## Ga7AlAs8 (F-43m), Ca on Al's site, an ordered alloy
r2SCAN results
minimum Ca–As interatomic distance in charge state 0: 2.73 Å
off-center distance of the Ca dopant, charge state 0: 0.60 Å